Task: estimate the DFT (PBE) result for hexagonal close-packed palladium.
Answer: lowest optical-branch frequency at the BZ center (negative for an imaginary mode) 65.72 1/cm

Task: estimate the DFT (PBE) result for Al2SbAs (space group P-4m2).
Answer: isotropic aggregate VS 2.932 km/s and Debye temperature ΘD from the average sound velocity 324.0 K

Q: What does PBE0 give for a 2D sheet of ordered W0.5Mo0.5S2?
A: The EA is 3.7 eV.

Q: What does HSE06 hybrid DFT give for Y2Mn2S7 (space group Fd-3m) (spins ferromagnetic)?
A: The magnetic moment per atom is 0.5 μB/atom.

Q: What does r²SCAN+D3(BJ) give for Al2ZnGeO6 (space group P-6m2) (P = 1.5 GPa)?
A: The lattice constant a is 3.117 angstrom, the unit cell dimension c is 12.04 angstrom, the density is 4.722 g cm⁻³, the avg. NN distance rNN is 1.840 angstrom, the shortest center-to-vertex distance in the O coordination polyhedron is 1.799 angstrom and the longest O–X distance (X = first-shell neighbor) is 1.895 angstrom.

Q: What does DFT (PBE) give for ordered GaP0.75As0.25 (space group Amm2) (lattice parameters set to Ga4P3Sb values)?
A: The avg. NN distance rNN is 2.448 angstrom and the average distance from the As site to its 4 nearest neighbors is 2.503 angstrom.

Q: What does PBE+D3(BJ) give for Ta3WS8 (space group Imm2)?
A: The electronic DOS in a window of about ±0.4 eV centered on the Fermi energy is 0.502 states/eV per atom.

Task: estimate the DFT (PBEsol) result for a 2D sheet of copper aluminum ditelluride (CuAlTe2) (+3% in-plane uniaxial strain perpendicular to the shortest lattice vector).
Answer: ionisation energy 4.5 eV

Task: estimate the Stillinger-Weber (force field) result for Hg3Cd3S5Se (space group Cm).
Answer: bulk modulus K 62 GPa

Task: estimate the DFT (PBEsol) result for CoAl (space group P63/mmc).
Answer: lattice constant a 2.681 angstrom, unit cell dimension c 7.652 angstrom, density 5.988 g cm⁻³ and avg. NN distance rNN 2.461 angstrom
In the lab, CoAl (Pm-3m) shows a density of 6.04 g/cm³.

Q: What does DFT (PBE) give for bcc iron (space group Im-3m) (remark: doubtful)?
A: The G_VRH is 83.56 GPa, the aggregate Young's modulus Y (VRH) is 219.0 GPa, the polycrystalline Poisson's ratio ν (Hill average) is 0.311, the longitudinal wave speed cL in a polycrystal is 6.104 km/s, the isotropic aggregate VS is 3.199 km/s and the Debye temperature ΘD from the average sound velocity is 473.9 K.
Experiment gives it a shear modulus of 81.6 GPa (293 K), a Young's modulus of 211 GPa (ferrite (bcc), 293 K, dynamic technique), a Poisson's ratio of 0.29 (α, bcc), a longitudinal speed of sound of 5.85 km/s (293 K, isotropic solid), a transverse speed of sound of 3.24 km/s (α, 298 K) and a Debye temperature of 467 K (α, bulk).

Q: What does DFT (PBEsol) give for ZnNiSe2 (space group R-3m) ((0001) biaxial strain, ε∥ = -2.4%, ε⊥ = 0)?
A: The electronic DOS in a window of about ±0.2 eV centered on the Fermi energy is 0.535 states/eV per atom, the avg. Fermi velocity vF is 5.662 10⁵ m/s, the strain energy is 14.20 meV atom⁻¹ and the average in-plane normal stress (+ tensile, − compressive) is -6.068 GPa.

Task: estimate the DFT (PBEsol) result for ordered PbZr0.5Ti0.5O3 (space group P4/mmm).
Answer: E_form -2.5 eV atom⁻¹

Task: estimate the DFT (PBE) result for PdLi2H4 (space group I4/mmm) (ε_biax = -1.5% in the (001) plane).
Answer: atomic volume 9 Å³ per atom

Task: estimate the r2SCAN meta-GGA result for KAgNiO2 (space group Cccm).
Answer: maximum local spin moment 1.580 μ_B

Task: estimate the WC result for Ba2RuNbO6 (space group P4/mmm) (+1% uniaxial strain along [110]).
Answer: magnetic moment per atom 0.1 μB/atom